β-silicon nitride, C in an interstitial position, N↑ − N↓ equivalent to 1 μB at q = +3 and 0 μB at q = +2, higher-lying local minimum at q = +2 by DD-r²SCAN + one-dimensional multiphonon theory with HSE06 coupling (remark: the repulsion is overstated; such values missed their lab check badly, and real capture can be far faster) => hole trapping cross-section at room temperature, direct multiphonon mechanism, trap charge +2 before capture 5.7e-24 cm²
monoclinic HfO2 (P21/c), F on O's site, on the O site with 3 Hf neighbours at a mean 2.08 Å, net spin 0 μB at charge +1 and 1 μB at charge 0 by DD-r²SCAN + one-dimensional multiphonon theory with HSE06 coupling (remark: from an extrapolated curve; near or past the s-wave limit, so it only shows fast capture; such values missed their lab check badly, and real capture can be far faster) => direct multiphonon electron capture cross-section at room temperature, charge state +1 5.7e-13 cm²
4H-silicon carbide, substitutional Cl on the C site, at a hexagonal (h) C lattice site, total spin moment 0 μB in the +1 charge state and 1 μB in the 0 charge state by HISS + one-dimensional multiphonon theory with HSE06 coupling (remark: the spin is unsure; from an extrapolated curve; near or past the s-wave limit, so it only shows fast capture; such values missed their lab check badly, and real capture can be far faster) => direct multiphonon electron capture cross-section at room temperature, charge state +1 2.3e-13 cm²
wurtzite GaN (P63mc), Ca on Ga's site next to a vacancy of N, net spin 1 μB at charge +1 and 0 μB at charge 0 by r²SCAN + one-dimensional multiphonon theory with HSE06 coupling (remark: other routes probably dominate; such values missed their lab check badly, and real capture can be far faster) => direct multiphonon electron capture cross-section at room temperature, charge state +1 1e-16 cm²